Computed values

Within DFT-r2SCAN, La4HfIr3O14 (R-3m) is found to have a formation energy of -2.60 eV per atom.
MgAu3 (I4/mmm) was studied in DFT-r2SCAN, where its bulk modulus equals 127 GPa.
Within r2SCAN+rVV10, monoclinic In$_2$O$_4$Pd (P2$_1$/c) is found to have a volume of 12.3 Å³ per atom.
monoclinic N$_5$Sc$_3$Ti$_3$ (P2$_1$/m) was studied in DFT-r2SCAN, where its bulk modulus equals 205 GPa.
rhombohedral Ga$_2$O$_5$Zn$_2$ (R3m) was studied in DFT-r2SCAN, where its formation energy equals -1.83 eV per atom.
Within r2SCAN+rVV10, the (001) surface of PtSbAs (Pbca) is found to have an ionization potential of 5.18 eV.
monoclinic Ga$_4$InO$_{15}$Sc$_3$TiZn (P2$_1$) was studied in DFT-r2SCAN (remark: without LO-TO splitting), where its highest zone-center phonon frequency equals 722 cm⁻¹.
Within DFT-r2SCAN, the (100) surface of Sr3Sn2O7 (Cmcm) is found to have an ionization potential of 4.50 eV.
Within DFT-r2SCAN, orthorhombic Ni$_2$Sc$_3$Zr$_3$ (Pmc2$_1$) is found to have a bulk modulus of 87 GPa.
tetragonal LiPdZr (P4/nmm) was studied in BEEF-vdW, where its formation energy equals -0.48 eV per atom.
Within DFT-r2SCAN, orthorhombic Cu$_2$NaO$_{12}$Ta$_4$ (Pmmn) is found to have a density of 8.13 g/cm³, an energy above competing phases of 34 meV/atom, a cohesive energy of 6.50 eV/atom and a states at Fermi level of 0.22 per eV per atom.
Within GW (G₀W₀@r2SCAN), magnesite (CMgO$_3$) is found to have a calculated band gap of 9.16 eV.
Ga(OH)2Cl (Cc) was studied in DFT-HSE06, where its calculated band gap equals 4.80 eV.
orthorhombic Cu$_2$NiSc (Pmmn) was studied in DFT-r2SCAN, where its spin polarisation of the current, negative for the minority spin equals 0.00 %, its lowest plasma frequency of any direction equals 3.81 eV, its highest plasma frequency of any direction equals 4.99 eV, its resistivity times mean free path equals 13.1 10⁻¹⁶ Ω m², its resistivity times mean free path, along the best axis equals 11.6 10⁻¹⁶ Ω m² and its resistivity times mean free path, along the worst axis equals 16.3 10⁻¹⁶ Ω m².
Within DFT-r2SCAN, monoclinic Cr$_7$GeHfN$_{32}$Zn$_{23}$ (Cm) is found to have a density of 5.82 g/cm³, an energy above competing phases of 30 meV/atom and a cohesive energy of 3.77 eV/atom.
Mg15Hf16OsN32 (P-4m2) was studied in r2SCANh, where its calculated band gap equals 1.70 eV.